Calculated properties

According to HSE06, V_O–F complex near the a-HfO2/a-In3GaZn2O8 interface (z = 0.1 Å into amorphous HfO2, with z = 0 at interface 1) (remark: one site in one model; a lower structure may be missing; not checked against measurements) has a binding energy relative to interstitial F 5.7 Å into amorphous HfO2, bound positive, Fermi level at the amorphous In3GaZn2O8 valence band edge of -0.99 eV, an E_bind (> 0 if bound) relative to interstitial F 5.7 Å into amorphous HfO2, EF at mid-gap (a-In3GaZn2O8) of 0.21 eV and an E_bind (> 0 if bound) relative to interstitial F 5.7 Å into amorphous HfO2, EF at CBM (a-In3GaZn2O8) of 0.21 eV.